First-principles data

crystal & system & functional & remark & result \\
\hline
gas-phase reaction W(NH$_{2}$)F$_{5}$ + NH$_{3}$ → W(NH$_{2}$)$_{2}$F$_{4}$ + HF & - & PW6B95-D3(BJ)//ωB97X-D3(BJ) & the same calculation in ωB97M-V missed its lab check on transition metals' reaction enthalpies & H(products) − H(reactants) at 298 K 38.5 kJ mol⁻¹ \\
amorphous In-Ga-Zn-O (In:Ga:Zn = 3:2:1) & O atom (bonded to 1 In and 2 Ga; 3.37 Å from the defect) at interstitial H (charge +1; as a hydroxyl; nearest metals Ga at 2.4 Å, In at 2.6 Å, Ga at 2.7 Å, Ga at 2.7 Å and In at 3.2 Å) & HSE06 on r2SCAN geometries & such values missed their lab check; a learned potential made the glass & ¹⁷O quadrupole coupling constant (C_Q) 5.59 MHz \\
MFM capacitor at V = 0 (film: Pca21 Hf$_{0.5}$Zr$_{0.5}$O$_{2}$ (001), both electrodes: W (110)) & 8 cation planes thick, ordered alloy, bcc W strained to fit the film, abrupt single-domain model, polarization counted from cubic fluorite, with Mo in place of the metal of the electrode's first plane at its top interface, polarized toward the top interface, at the interface that the polarization points toward & r2SCAN+rVV10 & not checked against measurements; the film reconstructed here & d(outermost film cations–first electrode plane) 2.56 Å; vertical buckling in the electrode's terminating layer at the interface 0.29 Å; σ$_{Bader}$ (electrode half next to the interface) 0.29 e/nm²; average net charge on the film's outermost oxygen atoms from Bader analysis -1.27 e; greatest out-of-plane protrusion of the film's O atoms past its interfacial cation layer 0.86 Å \\
pre-reaction complex of the gas-phase ligand exchange Ga(C$_{2}$H$_{5}$)(CH$_{3}$)$_{2}$ + Zn(C$_{2}$H$_{5}$)$_{2}$ → Ga(C$_{2}$H$_{5}$)$_{2}$(CH$_{3}$) + Zn(C$_{2}$H$_{5}$)(CH$_{3}$) & spin multiplicity 1 & ωB97X-D3(BJ) & - & Zn-C bond distance (bond that forms during the reaction) 2.84 Å; Mayer bond order (MBO) of the Zn–C bond created during the reaction 0.08 \\
triethylgallium on clean tantalum (110) & coverage 0.81 per nm², reacted: split into GaC2H5 (on Ta), C2H5 (on Ta), C2H4 (on Ta) and H (on Ta), 2 Ga-C and 1 C-H bonds opened & vdW-DF2 & the same calculation in r2SCAN+rVV10 missed its lab check; other products may be lower & reactive adsorption energy from the gas (negative if exothermic) -2.78 eV \\
decomposition of MoOCl$_{4}$* to MoOCl$_{3}$* + Cl* over silicon-terminated Mo$_{3}$Si(110) with preadsorbed oxygen (14.8 atoms/nm²) & supercell area of 1.35 nm² & harmonic transition-state theory on RPBE//rev-vdW-DF2 & the layer has a lower arrangement that the search missed; the surface itself rearranges; the layer rearranges into a higher form than its reference, and a lower one may exist; any barrier to entering the layer is left out; may be too fast, as any rise to the separated fragments isn't counted & log10 of the reactive sticking probability at 300 °C, assuming no blocking by the layer -21.6 \\
amorphous In-Ga-Zn-O (In:Ga:Zn = 5:1:6) & In atom (bonded to 5 O; to 6 O without the defect; 2.58 Å from the defect) at an O vacancy (charge +2; the missing O was bonded to 2 In and 2 Zn; nearest metals Zn at 2.1 Å, In at 2.2 Å, In at 2.6 Å, Zn at 2.8 Å and Zn at 3.1 Å) & HSE06 on r2SCAN geometries & such values missed their lab check, which had only other elements; a learned potential made the glass & ¹¹⁵In quadrupolar coupling constant C_Q 246 MHz \\
O interstitial near the amorphous Al$_{2}$O$_{3}$/amorphous In$_{3}$GaZn$_{2}$O$_{8}$ interface & 6.2 Å into the amorphous In$_{3}$GaZn$_{2}$O$_{8}$ layer from interface #2, charge-+2 geometry bonded to 1 In + 2 O, charge--2 geometry bonded to 2 In + 1 Zn & DFT (r2SCAN) & one site in one model; the defect moves or rebonds away from this site; not converged with the cell's size; its depth differs with its charge; the same calculation in HSE06 missed its lab check & Hubbard U of the defect level, U_eff, with q = -1 as the middle charge state -0.14 eV \\